First-principles data

Compound, System, Theory, Remark, Result
amorphous In-Zn oxide (In:Zn = 5:1), "Zn atom (bonded to 5 O; 3.37 Å from the defect) at interstitial H (charge -1; as H on metal; nearest metals In at 1.9 Å, In at 1.9 Å, In at 3.1 Å, In at 3.3 Å and Zn at 3.4 Å)", LAK on r²SCAN geometries, "such values missed their lab check; a learned potential made the glass; usually not the lowest form at this charge; the sign means little, as η is near 1", ⁶⁷Zn quadrupole coupling constant (C_Q) -26.1 MHz
"In-Ga-Zn oxide (amorphous, 1:1:4 metal atomic ratio)", "Zn atom (bonded to 4 O; 2.86 Å from the defect) at interstitial H (charge +1; as a hydroxyl; nearest metals Zn at 2.3 Å, Ga at 2.6 Å, Ga at 2.7 Å, In at 2.9 Å and Zn at 2.9 Å)", HSE06 on r²SCAN geometries, such values missed their lab check; a learned potential made the glass, ⁶⁷Zn quadrupole coupling constant (C_Q) -17.1 MHz
amorphous indium-zinc oxide (1:2 In:Zn), "Zn atom (bonded to 4 O at 1.90 to 2.06 Å), defect-free, quenched sample 6", r2SCAN, such values missed their lab check; a learned potential made the glass, ⁶⁷Zn quadrupole coupling constant (C_Q) 28.1 MHz; asymmetry parameter η of the electric field gradient tensor 0.15
amorphous Ga-Zn oxide (Ga:Zn = 1:1), "Zn atom (bonded to 4 O; 3.61 Å from the defect) at interstitial H (charge -1; as H on metal; nearest metals Zn at 1.7 Å, Zn at 1.8 Å, Zn at 2.3 Å, Zn at 2.4 Å and Zn at 2.7 Å)", HSE06 on r²SCAN geometries, such values missed their lab check; a learned potential made the glass; usually not the lowest form at this charge; includes a lasting rearrangement of the glass, ⁶⁷Zn quadrupole coupling constant (C_Q) -19.3 MHz
amorphous gallium-zinc oxide (1:2 Ga:Zn), "Zn atom (bonded to 4 O at 1.94 to 2.05 Å), defect-free, quenched sample 5", HSE06 on r²SCAN geometries, such values missed their lab check; a learned potential made the glass, ⁶⁷Zn quadrupole coupling constant (C_Q) 29.3 MHz
amorphous In-Ga-Zn oxide (In:Ga:Zn = 2:1:1), "Zn atom (bonded to 4 O at 1.87 to 2.07 Å), defect-free, quenched sample 8", r2SCAN, such values missed their lab check; a learned potential made the glass, ⁶⁷Zn quadrupole coupling constant (C_Q) -30.2 MHz; asymmetry parameter η of the electric field gradient tensor 0.34
amorphous InGaZnO4, "Zn atom (bonded to 4 O; 3.35 Å from the defect) at interstitial H (charge +1; as a hydroxyl; nearest metals In at 2.5 Å, Zn at 2.5 Å, Zn at 2.5 Å, Ga at 2.8 Å and Zn at 3.1 Å)", LAK on r²SCAN geometries, such values missed their lab check; a learned potential made the glass, ⁶⁷Zn quadrupole coupling constant (C_Q) -29.7 MHz
"In-Ga-Zn oxide (amorphous, 1:3:6 metal atomic ratio)", "Zn atom (bonded to 4 O at 1.92 to 2.05 Å) (the higher in coupling of 2 such), defect-free, quenched sample 7", HSE06 on r²SCAN geometries, such values missed their lab check; a learned potential made the glass, ⁶⁷Zn quadrupole coupling constant (C_Q) 27.7 MHz
amorphous indium-zinc oxide (1:3 In:Zn), "Zn atom (bonded to 4 O; 3.74 Å from the defect) at interstitial H (charge -1; as H on metal; nearest metals Zn at 1.6 Å, In at 1.9 Å, Zn at 2.7 Å, Zn at 3.0 Å and Zn at 3.1 Å)", LAK on r²SCAN geometries, such values missed their lab check; a learned potential made the glass; usually not the lowest form at this charge, ⁶⁷Zn quadrupole coupling constant (C_Q) -30.5 MHz
amorphous gallium-zinc oxide (2:1 Ga:Zn), "Zn atom (bonded to 4 O; 2.63 Å from the defect) at interstitial H (charge -1; as H on metal; nearest metals Ga at 1.6 Å, Ga at 2.5 Å, Zn at 2.6 Å, Ga at 2.9 Å and Ga at 3.1 Å)", r2SCAN, such values missed their lab check; a learned potential made the glass; usually not the lowest form at this charge, ⁶⁷Zn quadrupole coupling constant (C_Q) 11.3 MHz; asymmetry parameter η of the electric field gradient tensor 0.27
"In-Ga-Zn oxide (amorphous, 2:1:2 metal atomic ratio)", "Zn atom (bonded to 4 O; 2.76 Å from the defect) at interstitial H (charge +1; as a hydroxyl; nearest metals Ga at 2.5 Å, Ga at 2.5 Å, Zn at 2.6 Å, In at 2.7 Å and In at 2.7 Å)", HSE06 on r²SCAN geometries, such values missed their lab check; a learned potential made the glass; includes a lasting rearrangement of the glass, ⁶⁷Zn quadrupole coupling constant (C_Q) 14.3 MHz
amorphous Ga-Zn oxide (Ga:Zn = 5:1), "Zn atom (bonded to 4 O at 1.95 to 2.02 Å), defect-free, quenched sample 8", r2SCAN, such values missed their lab check; a learned potential made the glass, ⁶⁷Zn quadrupole coupling constant (C_Q) -9.0 MHz; asymmetry parameter η of the electric field gradient tensor 0.76
"In-Ga-Zn oxide (amorphous, 1:3:2 metal atomic ratio)", "Zn atom (bonded to 4 O and 1 H; to 5 O without the defect; 1.85 Å from the defect) at an O vacancy with one H 3.9 Å away (charge -1; as H on metal; the missing O was bonded to 1 Ga and 3 Zn; the metals nearest to the vacant site are Ga at 1.6 Å, Zn at 1.6 Å, Ga at 2.0 Å, Ga at 3.2 Å and Ga at 3.3 Å)", LAK on r²SCAN geometries, "such values missed their lab check; a learned potential made the glass; it may ionize in a larger cell; metals trap two of the electrons, and in HSE06 such forms are almost never as stable as charge +1", ⁶⁷Zn quadrupole coupling constant (C_Q) -27.4 MHz
amorphous In-Ga-Zn oxide (In:Ga:Zn = 2:1:3), "Zn atom (bonded to 4 O; 2.51 Å from the defect) at interstitial H (charge -1; as H on metal; nearest metals In at 1.8 Å, Ga at 1.9 Å, Zn at 2.5 Å, Zn at 3.2 Å and In at 3.3 Å)", r2SCAN, such values missed their lab check; a learned potential made the glass; usually not the lowest form at this charge; includes a lasting rearrangement of the glass, ⁶⁷Zn quadrupole coupling constant (C_Q) 22.4 MHz; asymmetry parameter η of the electric field gradient tensor 0.63
"In-Ga-Zn oxide (amorphous, 2:3:1 metal atomic ratio)", "Zn atom (bonded to 4 O at 1.88 to 2.08 Å), defect-free, quenched sample 8", r2SCAN, such values missed their lab check; a learned potential made the glass, ⁶⁷Zn quadrupole coupling constant (C_Q) 23.2 MHz; asymmetry parameter η of the electric field gradient tensor 0.57
amorphous In-Ga-Zn oxide (In:Ga:Zn = 3:1:2), "Zn atom (bonded to 4 O; 3.74 Å from the defect) at an O vacancy with one H 2.1 Å away (charge -1; as H on metal; the missing O was bonded to 3 In; the metals nearest to the vacant site are In at 1.8 Å, In at 2.1 Å, In at 2.5 Å, In at 3.7 Å and In at 3.7 Å)", LAK on r²SCAN geometries, "such values missed their lab check; a learned potential made the glass; the structure isn't a minimum in HSE06; it may ionize in a larger cell; metals trap two of the electrons, and in HSE06 such forms are almost never as stable as charge +1", ⁶⁷Zn quadrupole coupling constant (C_Q) -30.0 MHz
amorphous In-Ga-Zn oxide (In:Ga:Zn = 3:1:1), "Zn atom (bonded to 4 O; 2.24 Å from the defect) at an O vacancy holding one H (charge -1; as H on metal; the missing O was bonded to 2 In and 2 Zn; nearest metals Zn at 1.7 Å, In at 1.9 Å, Zn at 2.2 Å, In at 2.4 Å and Zn at 3.3 Å)", HSE06 on r²SCAN geometries, "such values missed their lab check; a learned potential made the glass; it may ionize in a larger cell; metals trap two of the electrons, and in HSE06 such forms are almost never as stable as charge +1", ⁶⁷Zn quadrupole coupling constant (C_Q) 28.2 MHz
"In-Ga-Zn oxide (amorphous, 1:2:1 metal atomic ratio)", "Zn atom (bonded to 4 O at 1.94 to 2.03 Å), defect-free, quenched sample 5", HSE06 on r²SCAN geometries, such values missed their lab check; a learned potential made the glass, ⁶⁷Zn quadrupole coupling constant (C_Q) 16.8 MHz
"In-Ga-Zn oxide (amorphous, 5:1:6 metal atomic ratio)", "Zn atom (bonded to 4 O; 3.87 Å from the defect) at an O vacancy (charge 0; the missing O was bonded to 1 In and 3 Zn; nearest metals In at 1.8 Å, Zn at 1.9 Å, Zn at 2.1 Å, Zn at 2.7 Å and Zn at 3.7 Å)", HSE06 on r²SCAN geometries, such values missed their lab check; a learned potential made the glass, ⁶⁷Zn quadrupole coupling constant (C_Q) 20.0 MHz
amorphous gallium-zinc oxide (1:5 Ga:Zn), "Zn atom (bonded to 5 O at 1.96 to 2.37 Å), defect-free, quenched sample 3", r2SCAN, such values missed their lab check; a learned potential made the glass, ⁶⁷Zn quadrupole coupling constant (C_Q) -10.4 MHz; asymmetry parameter η of the electric field gradient tensor 0.46
"In-Ga-Zn oxide (amorphous, 1:4:1 metal atomic ratio)", "Zn atom (bonded to 4 O; 3.89 Å from the defect) at an O vacancy (charge +2; the missing O was bonded to 2 Ga and 1 Zn; nearest metals Ga at 2.3 Å, Zn at 2.4 Å, Ga at 2.6 Å, Ga at 3.5 Å and Ga at 3.6 Å)", HSE06 on r²SCAN geometries, such values missed their lab check; a learned potential made the glass, ⁶⁷Zn quadrupole coupling constant (C_Q) -30.2 MHz
amorphous In-Ga-Zn oxide (In:Ga:Zn = 1:1:2), "Zn atom (bonded to 5 O; 3.22 Å from the defect) at an O vacancy holding one H (charge +1; as H on metal; the missing O was bonded to 2 Ga and 1 Zn; nearest metals Ga at 1.8 Å, Zn at 2.2 Å, Ga at 2.9 Å, Zn at 3.1 Å and Zn at 3.2 Å)", LAK on r²SCAN geometries, such values missed their lab check; a learned potential made the glass; includes a lasting rearrangement of the glass, ⁶⁷Zn quadrupole coupling constant (C_Q) -28.0 MHz
amorphous In-Zn oxide (In:Zn = 1:5), "Zn atom (bonded to 4 O; 3.73 Å from the defect) at an O vacancy (charge +2; the missing O was bonded to 4 Zn; nearest metals Zn at 2.1 Å, Zn at 2.4 Å, Zn at 2.5 Å, Zn at 3.1 Å and Zn at 3.2 Å)", r2SCAN, such values missed their lab check; a learned potential made the glass; includes a lasting rearrangement of the glass, ⁶⁷Zn quadrupole coupling constant (C_Q) 18.0 MHz; asymmetry parameter η of the electric field gradient tensor 0.82
amorphous indium-zinc oxide (2:1 In:Zn), "Zn atom (bonded to 5 O; to 4 O without the defect; 3.13 Å from the defect) at interstitial H (charge -1; as a hydroxyl; nearest metals Zn at 2.4 Å, Zn at 2.6 Å, In at 2.7 Å, In at 2.8 Å and In at 2.8 Å)", LAK on r²SCAN geometries, "such values missed their lab check; a learned potential made the glass; it may ionize in a larger cell; metals trap two of the electrons, and in HSE06 such forms are almost never as stable as charge +1; the sign means little, as η is near 1", ⁶⁷Zn quadrupole coupling constant (C_Q) -30.2 MHz
amorphous indium-zinc oxide (1:1 In:Zn), "Zn atom (bonded to 5 O; to 4 O without the defect; 2.62 Å from the defect) at interstitial H (charge +1; as a hydroxyl; nearest metals Zn at 2.5 Å, Zn at 2.6 Å, Zn at 2.6 Å, In at 2.6 Å and In at 2.8 Å)", r2SCAN, such values missed their lab check; a learned potential made the glass, ⁶⁷Zn quadrupole coupling constant (C_Q) 13.1 MHz; asymmetry parameter η of the electric field gradient tensor 0.19
"In-Ga-Zn oxide (amorphous, 4:2:3 metal atomic ratio)", "Zn atom (bonded to 3 O; to 4 O without the defect; 1.94 Å from the defect) at an O vacancy holding one H (charge -1; as H on metal; the missing O was bonded to 1 In, 1 Ga and 2 Zn; nearest metals Ga at 1.7 Å, Zn at 1.9 Å, Zn at 1.9 Å, In at 2.6 Å and Ga at 3.2 Å)", r2SCAN, "such values missed their lab check; a learned potential made the glass; metals trap two of the electrons, and in HSE06 such forms are almost never as stable as charge +1", ⁶⁷Zn quadrupole coupling constant (C_Q) 27.5 MHz; asymmetry parameter η of the electric field gradient tensor 0.36
amorphous In-Ga-Zn oxide (In:Ga:Zn = 5:1:3), "Zn atom (bonded to 4 O; 3.43 Å from the defect) at an O vacancy holding two H (charge 0; as two H on metals; the missing O was bonded to 2 In, 1 Ga and 1 Zn; nearest metals Zn at 2.1 Å, Ga at 2.1 Å, In at 2.2 Å, In at 2.3 Å and In at 3.4 Å)", r2SCAN, such values missed their lab check; a learned potential made the glass, ⁶⁷Zn quadrupole coupling constant (C_Q) -27.8 MHz; asymmetry parameter η of the electric field gradient tensor 0.48
amorphous In-Ga-Zn oxide (In:Ga:Zn = 3:2:1), "Zn atom (bonded to 4 O at 1.90 to 2.05 Å), defect-free, quenched sample 7", r2SCAN, such values missed their lab check; a learned potential made the glass, ⁶⁷Zn quadrupole coupling constant (C_Q) -21.0 MHz; asymmetry parameter η of the electric field gradient tensor 0.28